{"formula": "B2NP", "sg": "P-6m2", "xc": "rev-vdW-DF2", "remark": "without LO-TO splitting", "highest zone-center phonon [cm-1]": 1331}
{"formula": "TiGeO4", "sg": "Pmmm", "case": "+1% [100] uniaxial strain", "xc": "rigid-ion Morse (force field)", "volume [Å³/atom]": 10.0}
{"formula": "marcasite-type FeSe2", "sg": "Pnnm", "case": "+3% uniaxial strain along [001]", "xc": "GGA-PBEsol", "remark": "doubtful", "energy relative to the unstrained cell [meV/atom]": 9.442, "uniaxial stress, positive in tension [GPa]": 6.325}
{"formula": "MgCdZn2Se4", "sg": "Pm", "xc": "GGA-PBE", "volume [Å³/atom]": 25.9}
{"formula": "cubic perovskite lead titanate", "case": "at 5 gigapascals", "expt.": "PbTiO3 (tetragonal, P4mm) at ambient pressure: highest zone-centre phonon = 794 cm⁻¹ (single crystal, A1(LO3) mode, Raman)", "xc": "GGA-PBE", "remark": "without LO-TO splitting", "highest zone-center phonon [cm-1]": 489}
{"formula": "ScGaAlN3", "sg": "Cmcm", "xc": "mBJ", "electron effective mass [m_e]": 0.76}
{"formula": "Al4PAs2Sb", "sg": "R3m", "case": "+0.5% [0001] uniaxial strain", "xc": "GGA-PBEsol", "lattice constant a [Å]": 4.058, "lattice constant c [Å]": 40.12, "density [g/cm³]": 3.575, "mean distance to the nearest neighbour [Å]": 2.457, "shortest distance from Sb to its first shell of neighbours [Å]": 2.579, "longest distance from Sb to its first shell of neighbours [Å]": 2.659}
{"formula": "MnSe", "sg": "P63/mmc", "case": "+1.5% biaxial strain in the (10-10) plane", "xc": "GGA-PBEsol", "lowest optical phonon at the zone centre (negative if imaginary) [cm⁻¹]": 88.69}